Hf3ZrRe8 (space group P3m1) by vdW-DF-C09 (remark: doubtful: it includes the strain energy of another functional's geometry) -> energy of mixing from HfRe2 and ZrRe2 in the P63/mmc structure -0.108 meV/atom